Simulation summary

gas-phase dissociative ionization e⁻ + GeMe3Et → GeMe2Et⁺ + CH3 + 2 e⁻ / ωB97M-V//ωB97X-D3(BJ) (remark: not checked against measurements) / 0 K thermochemical threshold energy: 9.59 eV
the gas-phase dissociative ionization e⁻ + 4-MeC6H4NH2 → C7H8N⁺ (SMILES Cc1ccc([NH])cc1) + H + 2 e⁻, parent molecule: 4-methylaniline / ωB97M-V//ωB97X-D3(BJ) / 0 K thermochemical threshold energy: 11.38 eV
gas-phase ion-pair formation e⁻ + SnH3(tBu) → SnH2(tBu)⁺ + H⁻ + e⁻ / r2SCAN-D4//ωB97X-D3(BJ) (remark: not checked against measurements) / 0 K thermochemical threshold energy: 9.33 eV
the gas-phase ion-pair formation e⁻ + Ru(allyl)Br(CO) → Ru(allyl)Br⁻ + CO⁺ + e⁻ / PBE0-D3(BJ)//ωB97X-D3(BJ) (remark: not checked against measurements) / 0 K thermochemical threshold energy: 14.41 eV
gas-phase ion-pair formation e⁻ + OSiMe3 → SiMe3⁺ + O⁻ + e⁻, parent molecule: trimethylsiloxyl radical / ωB97M-V//ωB97X-D3(BJ) (remark: not checked against measurements) / 0 K thermochemical threshold energy: 9.64 eV
gas-phase dissociative ionization e⁻ + InMe2(nBu) → InMe(nBu) + CH3⁺ + 2 e⁻ / PBE0-D3(BJ)//ωB97X-D3(BJ) (remark: not checked against measurements) / 0 K thermochemical threshold energy: 12.61 eV
dissociation of an isolated Si(O)HBr molecule into SiOBr and H⁻ upon capture of a free electron / ωB97M-V//ωB97X-D3(BJ) (remark: not checked against measurements) / 0 K thermochemical threshold energy: 2.70 eV
dissociative ionization of gaseous WS by electron impact to give W + S⁺ + 2 e⁻ / ωB97M-V//ωB97X-D3(BJ) (remark: not checked against measurements; includes a large, rough spin-orbit shift; a ground state's spin is unsure) / 0 K thermochemical threshold energy: 15.48 eV
gas-phase dipolar dissociation e⁻ + MnBr(CO)3 → MnBr(CO)2⁻ + CO⁺ + e⁻ / PBE0-D3(BJ)//ωB97X-D3(BJ) (remark: not checked against measurements; the double hybrid and the other functionals disagree; a ground state's spin is unsure) / 0 K thermochemical threshold energy: 12.92 eV
the gas-phase ion-pair formation e⁻ + VOBr3 → VOBr2⁺ + Br⁻ + e⁻ / CCSD(T)//ωB97X-D3(BJ) (remark: not checked against measurements; some of this molecule's thresholds have a large triples correction) / 0 K thermochemical threshold energy: 8.96 eV
gas-phase dissociative electron attachment e⁻ + Si(OH)2(OMe)2 → Si(OH)(OMe)2 + OH⁻ / B2GP-PLYP-D3(BJ)//ωB97X-D3(BJ) (remark: not checked against measurements) / 0 K thermochemical threshold energy: 4.09 eV
TeO⁻ formation by electron attachment to gas-phase TeOCl with loss of a neutral chlorine atom / B2GP-PLYP-D3(BJ)//ωB97X-D3(BJ) (remark: not checked against measurements) / 0 K thermochemical threshold energy: 0.87 eV
gas-phase dissociative electron attachment e⁻ + InMe2(OH2) → InMe(OH2) + CH3⁻ / CCSD(T)//ωB97X-D3(BJ) (remark: not checked against measurements) / 0 K thermochemical threshold energy: 1.04 eV
gas-phase dissociative electron attachment e⁻ + isoprene → CH3C(CH2)CHCH + H⁻, parent molecule: 2-methyl-1,3-butadiene / B2GP-PLYP-D3(BJ)//ωB97X-D3(BJ) (remark: not checked against measurements) / 0 K thermochemical threshold energy: 4.17 eV
the gas-phase ion-pair formation e⁻ + Bi(OH)2 → Bi(OH)⁺ + OH⁻ + e⁻ / B2GP-PLYP-D3(BJ)//ωB97X-D3(BJ) (remark: not checked against measurements) / 0 K thermochemical threshold energy: 8.73 eV
dissociation of an isolated MoH2F molecule into MoH2 and F⁻ upon capture of a free electron / ωB97M-V//ωB97X-D3(BJ) (remark: not checked against measurements) / 0 K thermochemical threshold energy: 1.90 eV
gas-phase dissociative ionization e⁻ + MoO2Cl(NEtMe) → MoO2Cl + NEtMe⁺ (rearranged) + 2 e⁻ / ωB97M-V//ωB97X-D3(BJ) (remark: not checked against measurements) / 0 K thermochemical threshold energy: 8.73 eV
gas-phase ion-pair formation e⁻ + BeMe2 → BeMe⁺ + CH3⁻ + e⁻ / CCSD(T)//ωB97X-D3(BJ) (remark: not checked against measurements) / 0 K thermochemical threshold energy: 11.80 eV
WFCl3⁻ formation by electron attachment to gas-phase WF2Cl3 with loss of a neutral fluorine atom / ωB97M-V//ωB97X-D3(BJ) (remark: not checked against measurements) / 0 K thermochemical threshold energy: 2.21 eV
the gas-phase dissociative electron attachment e⁻ + SnMeBr2 → SnBr2 + CH3⁻ / CCSD(T)//ωB97X-D3(BJ) (remark: not checked against measurements) / 0 K thermochemical threshold energy: 0.92 eV
gas-phase dissociative attachment (e + HfF3(OH) → OH + HfF3⁻) / CCSD(T)//ωB97X-D3(BJ) (remark: not checked against measurements) / 0 K thermochemical threshold energy: 4.49 eV
gas-phase EI fragmentation pathway NCl2Br + e⁻ → NClBr + Cl⁺ + 2e⁻ / CCSD(T)//ωB97X-D3(BJ) (remark: not checked against measurements) / 0 K thermochemical threshold energy: 14.42 eV
gas-phase dissociative ionization e⁻ + AlH2(SiMe3) → AlH(SiMe3) + H⁺ + 2 e⁻ / ωB97M-V//ωB97X-D3(BJ) (remark: not checked against measurements) / 0 K thermochemical threshold energy: 16.98 eV
gas-phase ion-pair formation e⁻ + AsH2(NEtMe) → AsH(NEtMe)⁺ + H⁻ + e⁻ / r2SCAN-D4//ωB97X-D3(BJ) (remark: not checked against measurements) / 0 K thermochemical threshold energy: 8.73 eV